Computed values

| crystal | symmetry | theory | Hill-averaged shear modulus G_H [GPa] | Young's modulus E in the Hill approximation [GPa] | ν_VRH | v_L (polycrystal) [km/s] | aggregate shear-wave velocity V_S [km/s] | Θ_D (elastic) [K] |
|---|---|---|---|---|---|---|---|---|
| Zr2Ti2CoIrSi4 | C222 | MACE-MPA-0 (machine-learned potential) | 67.97 | 178.8 | 0.315 | 6.044 | 3.139 | 420.0 |